We ran transition-state theory on RPBE with PBEsol's prefactor on a single Co adatom on Ni(1 ML, pseudomorphic)/Cu(100) (remark: not checked against measurements; the added element's arrangement is assumed) and found that its hopping rate per path in the easiest direction at 25 °C is 0.00043 s⁻¹, its hopping rate per path in the easiest direction at 100 °C is 0.71 s⁻¹, its hopping rate per path in the easiest direction at 250 °C is 3300 s⁻¹ and its hopping rate per path in the easiest direction at 400 °C is 350000 s⁻¹. We ran ωB97X-D3(BJ) on gaseous GeBrI2 (name: bromodiiodogermyl radical) and found that its harmonic vibrational wavenumber (mode 1 of 6, in increasing order) is 63 cm-1, its harmonic vibrational wavenumber (mode 2 of 6, in increasing order) is 74 cm-1, its harmonic vibrational wavenumber (mode 3 of 6, in increasing order) is 101 cm-1, its harmonic vibrational wavenumber (mode 4 of 6, in increasing order) is 223 cm-1, its harmonic vibrational wavenumber (mode 5 of 6, in increasing order) is 286 cm-1 and its harmonic vibrational wavenumber (mode 6 of 6, in increasing order) is 318 cm-1. When Sb-doped wurtzite GaN with Sb on 4.17% of cation sites (stress-free, one quasi-random Ga46Sb2N48 cell, single domain) is calculated with r2SCAN (remark: not checked against measurements), the stiffness matrix element C11 is 336 GPa, the stiffness matrix element C12 is 127 GPa, the stiffness matrix element C13 is 96 GPa, the stiffness matrix element C33 is 364 GPa and the stiffness matrix element C44 is 91 GPa. We ran PBE0-D3(BJ)//ωB97X-D3(BJ) on an intermediate of the gas-phase ligand exchange MoO2Br2 + Al(CH3)2Cl → MoO2BrCl + Al(CH3)2Br (singlet, with both the old and the new bonds) (remark: not checked against measurements) and found that its H_rel (298 K, separated reactants as zero) is -45.9 kJ/mol. When a full inhibitor layer of butylsilane (bound by SiH3(nBu) → SiC4H11* + ½ H2) on W (110), bare (1.48 nm² cell, 4.7 molecules per nm²) is calculated with r2SCAN+rVV10 (remark: a denser layer of further products may form), the mean Si-W bond length to the surface is 2.53 Å, the mean net Bader charge of the largest adsorbed fragment per molecule is -0.54 e and the supercell dipole moment change from the uninhibited surface, positive when the positive end points to the vacuum is 1.27 e Å. We ran transition-state theory on optB88-vdW//r2SCAN+rVV10 on the reaction O-[C3H9Si]* + MoOCl4 → O-MoCl4(O[C3H9Si])* at a full inhibitor layer of (dimethylamino)trimethylsilane (bound by SiMe3(NMe2) + H* → SiC3H9* + C2H7N; 2.7 per nm²) on amorphous Al2O3 with 7.2 OH/nm² (1.11 nm² cell, gas at 10 Pa) (remark: not checked against measurements; an unconfirmed saddle; one patch of a glass that a learned potential made; the slab has a lower form; with estimated vibrations) and found that its decadic logarithm of the rate coefficient in s⁻¹ for reaction out of the adsorbed state at 400 °C is -0.4. We ran r2SCAN (VASP) on Sn_As at the ISF on the (111) plane in GaAs (F-43m) (charge -1) (remark: not checked against measurements; uncertain by about 0.005 eV from the potential step across the fault) and found that its dopant segregation energy at the site closest to the fault plane, taken from the side of the polar fault with the lower dopant energy, negative values meaning segregation is favored is -0.015 eV. We ran B2GP-PLYP-D3(BJ)//ωB97X-D3(BJ) on the gas-phase dissociative electron attachment e⁻ + MoCpH(CO)2 → MoH(CO)2 + Cp⁻ (remark: not checked against measurements; a ground state's spin is unsure) and found that its minimum energy thermochemically required for the reaction at 0 K is 2.72 eV. We ran HSE06 at r2SCAN's lattice on nitrogen on the gallium site (N(Ga)) in GaN (charge +1, C3v symmetry, local vibrational mode: the highest of 5, 2-fold degenerate) (remark: may lie within the host's longitudinal optical band) and found that its harmonic wavenumber ν̃ is 879 cm-1. We ran optB88-vdW//rev-vdW-DF2 on MoO(NH2)Cl4* → MoO(NH2)Cl3* + Cl* on the Mo/N-terminated β-Mo2N(001) surface (remark: this method puts whole depositions too far uphill) and found that its surface reaction energy ΔE, each adsorbate in its own cell is -2.50 eV. We ran PBEsol ΔSCF on r2SCAN+rVV10 geometries on a surface Ni atom (bonded to 4 Si, and to S of the adsorbate; 0.2 Å above the adsorbate-free surface's top heavy atom; one of 2 alike) beside intact adsorbed H2S on bare NiSi(010), in the setting Pnma, whose b is the shortest axis (coverage 0.89 per nm²) (remark: its lab check passed, but had no case like this; the thin slab distorts; the surface is metastable, as it has a lower form; at best metastable, as a reacted form is lower; a bond of the surface opens) and found that its nickel 2p3/2 core-electron binding energy shift (ΔCEBE) from the same level in the substrate is -0.73 eV. When the F-for-O substitution in amorphous Ga-Zn oxide with 2 Ga to every 1 Zn (at an O site originally bonded to Ga at 1.85 Å, Ga at 1.90 Å, Ga at 1.90 Å, Fermi level at the conduction band minimum, against ½F2 and ½O2) is calculated with HSE06 (relaxed in HSE06) (remark: a learned potential made the glass; not checked against measurements; one site in one model), the defect formation energy, q = +1 is 0.19 eV and the defect formation energy, q = -1 is 0.30 eV. We ran PBEsol on rock-salt MgO with 2 Be for Mg in 16 formula units (one quasi-random cell, (001) film clamped to the lattice of TiN, space group P1, pseudocubic axes a ≤ b) (remark: the same calculation in r2SCAN+rVV10 missed its lab check; r2SCAN+rVV10 missed a lab check of how strain shifts anatase's soft mode) and found that its soft-mode frequency ω_s in the a direction is 435 cm-1, its ω_soft (E ∥ b) is 384 cm-1, its ω_soft (E ∥ c) is 442 cm-1, its proportion of the ionic dielectric response along a arising from the soft phonon is 0.16, its Δε_soft/ε_ion along b is 0.29 and its soft-mode dielectric strength normalised to the sum over all polar phonons (E ∥ c) is 0.21. We ran optB88-vdW//rev-vdW-DF2 on the CH3NCH2 adsorbate on a Si/Ti-terminated (131) slab of C54-type TiSi2 (bulk axes a < b < c) (remark: the same calculation in rev-vdW-DF2 missed its lab check on binding energies) and found that its adsorption Gibbs free energy ΔG_ads(T, p) at T = 200 °C and p = 10 Pa, harmonic approximation is -0.80 eV, its adsorption Gibbs free energy ΔG_ads(T, p) at T = 300 °C and p = 10 Pa, harmonic approximation is -0.52 eV and its adsorption Gibbs free energy ΔG_ads(T, p) at T = 400 °C and p = 10 Pa, harmonic approximation is -0.24 eV. We ran r2SCAN on an In atom (bonded to 6 O; 3.92 Å from the defect) (the lower in coupling of 2 such) at an O vacancy holding one H (charge +1; as H on metal; the missing O was bonded to 2 In and 1 Ga; nearest metals Ga at 1.8 Å, In at 2.0 Å, In at 2.4 Å, Zn at 3.2 Å and Zn at 3.3 Å) in a-InGaZnO4 (cooling rate 3 K/ps) (remark: such values missed their lab check, which had only other elements; a learned potential made the glass) and found that its C_Q (e²qQ/h) of ¹¹⁵In is -211 MHz and its η (EFG) is 0.15. When a single gas-phase pair of neutral Ag and La atoms (lowest electronic state found, spin-unrestricted) is calculated with scalar-relativistic LDA (remark: unlike r2SCAN's), the net unpaired electron count at an internuclear distance of 0.6 Å is 4. We ran HSEsol on germanium incorporated on the hafnium sublattice (Ge(Hf)) in zircon-type HfSiO4 (in its lowest form at each charge) (remark: not checked against measurements) and found that its relaxation volume of the defect with charge -2, electron chemical potential at the VBM is 10.9 Å3, its Ω_rel for q = -2 with E_F at the conduction-band minimum is 3.7 Å3, its formation energy shift per percent of tensile biaxial (001) strain, q = -2, at E_F = E_V is -203 meV/% and its dE^f/dε under [100] uniaxial tension, charge state -2, E_F = E_V is -96 meV/%. We ran ωB97M-V//ωB97X-D3(BJ) on the vapor-phase elimination of atomic Cl from GaH2Cl to give GaH2 (remark: not checked against measurements) and found that its bond dissociation energy (BDE) at 0 K is 4.55 eV. When the non-close-packed step running along [11-2] on the (111) surface of CoSi2 (fluorite structure, unreconstructed, terrace ending in a whole Si-Co-Si layer, one layer high, from the vicinal (375) surface with terraces 9.4 Å wide, second lowest-energy edge termination in PBEsol at midway chemical potentials, whose least coordinated atom is Si with 5 neighbours, stoichiometric) is calculated with PBEsol (remark: the same calculation in r2SCAN+rVV10 missed its lab check), the step formation energy E_step per unit cell along the step is 1837 meV and the step energy per unit length is 282.2 meV/Å. When a surface Ru atom (bonded to 9 Ru, and to C of the adsorbate; level with the adsorbate-free surface's top heavy atom; one of 4 alike) beside reacted Cr(CO)6 (split into C4CrO4 (on Ru) and 2 × CO (on Ru)) on bare (0001)-oriented ruthenium surface (coverage 0.99 per nm²) is calculated with r2SCAN on r2SCAN+rVV10 geometries (remark: other products may be lower), the atoms-in-molecules (AIM) charge on Ru in the ground state is 0.09 e, the Ru Bader charge (core-hole state, incl. hole charge) is -0.21 e and the peak-to-peak variation of the initial-state ruthenium 3d5/2 shift among like atoms is 0.07 eV. We ran ωB97M-V//ωB97X-D3(BJ) on the gas-phase dissociative ionization e⁻ + GaMe2(OCH2CF3) → GaMe(OCH2CF3)⁺ + CH3 + 2 e⁻ (remark: not checked against measurements) and found that its minimum energy thermochemically required for the reaction at 0 K is 9.73 eV. When gaseous BOF2 (name: difluorooxoboron) is calculated with PBE0-D3(BJ)//ωB97X-D3(BJ) (remark: not checked against measurements), the vertical ionisation energy (VIE) is 13.83 eV, the AIE is 13.11 eV, the EA_vert is 2.97 eV, the adiabatic electron affinity E_ea is 3.53 eV and the negative-ion vertical detachment energy is 4.15 eV. We ran PBEsol on r2SCAN geometries on Sn_Pt at the ISF on the (111) plane in Pt (Fm-3m) (remark: not checked against measurements) and found that its ΔE_seg (site adjacent to the fault plane, nearest position, negative = segregation favored) is -0.153 eV. We ran PBEsol (partly with r2SCAN force constants) + T-matrix and Boltzmann transport on zinc incorporated on the silicon sublattice (Zn(Si)) in β-Si3N4 (charge -2, no free-carrier scattering, averaged over directions) (remark: the same calculation in r2SCAN missed its lab check on dopants that give free carriers; the defect's scattering is probably a little low; may not be converged in the phonon mesh; rough, as it's largely extrapolated to long waves; this method makes the pure crystal's conductivity far too high) and found that its phonon heat conductivity for 1 × 10²¹ defects per cubic centimeter at 300 K is 25.2 W/(m K). We ran transition-state theory on rev-vdW-DF2//r2SCAN+rVV10 on the reaction MoCl5 → MoCl4* + Cl* at a full inhibitor layer of butyl(dimethylamino)dimethylsilane (bound by SiMe2(nBu)(NMe2) → SiC8H20N* + ½ H2; 2.0 per nm²) on Mo (110), bare (1.54 nm² cell, gas at 10 Pa) (remark: not checked against measurements; an upper limit; other bonds change too; the adsorbed precursor is ionized, so this holds only at about one per cell; the inhibitors move aside, over an unknown barrier; with estimated vibrations) and found that its base-10 logarithm of the per-site net rate in s⁻¹ at 250 °C, assuming no competing reactions is 4.1, its base-10 logarithm of the per-site net rate in s⁻¹ at 400 °C, assuming no competing reactions is 4.1 and its base-10 logarithm of the per-site net rate in s⁻¹ at 550 °C, assuming no competing reactions is 4.0. We ran ωB97X-D3(BJ) on the transition state of the gas-phase reaction Hf(CH3O)3Cp + HOSiH2OSiH2OH → Hf(OSiH2OSiH2OH)(CH3O)3 + CpH (singlet path, step 1 of 2; path: direct proton transfer from the second OH; second reactant: a molecular model of a pair of neighbouring silanols; surface modeled: silica) and found that its absolute frequency of the imaginary mode is 1244 cm-1, its Hf–O bond length (additional bond between the reactants) is 2.16 Å, its Mayer bond order for the additional inter-reactant Hf-O bond is 0.53 and its net Hirshfeld charge on the first reactant moiety is 0.00 e. When an O atom (bonded to 1 In, 1 Ga and 2 Zn; 2.61 Å from the defect) at an O vacancy holding one H (charge +1; as H on metal; the missing O was bonded to 1 In, 2 Ga and 1 Zn; nearest metals Ga at 1.8 Å, Zn at 1.9 Å, In at 2.6 Å, Ga at 2.9 Å and Ga at 3.3 Å) in amorphous In-Ga-Zn oxide (In:Ga:Zn = 1:3:6) is calculated with HSE06 on r2SCAN geometries (remark: such values missed their lab check; a learned potential made the glass; includes a lasting rearrangement of the glass), the nuclear quadrupole coupling constant C_Q of ¹⁷O is 5.32 MHz. We ran HSE06 on Ti on Ga's site in GaAl7N8 (Cm) (an ordered alloy) (remark: this method missed its lab check) and found that its upper limit of the stable charge-state range is 1 e and its lowest stable charge state is -1 e. We ran ωB97M(2)//PBE0-D3(BJ) on the gas-phase reaction [MoMe5]2 → 2 MoMe5 (remark: not checked against measurements; a ground state's spin is unsure; the dimer is a loose pair) and found that its enthalpy change of dissociation at 298 K is 12.3 kJ/mol. When a ligand-exchange intermediate for InF3(g) + Al(CH3)2Cl(g) → InClF2(g) + Al(CH3)2F(g) (singlet, with both the old and the new bonds) is calculated with ωB97M-V//ωB97X-D3(BJ) (remark: not checked against measurements), the H_rel (298 K, separated reactants as zero) is -209.1 kJ/mol. We ran r2SCAN+rVV10//rev-vdW-DF2 on the SiHCl* → SiH* + Cl* step on the Si-terminated PtSi(011) slab (axes b < a < c) (remark: not checked against measurements) and found that its surface reaction energy ΔE, each adsorbate in its own cell is -0.53 eV. We ran ωB97X-D3(BJ) on gaseous NEt2 (name: diethylaminyl radical) and found that its vibrational zero-point energy is 3.682 eV.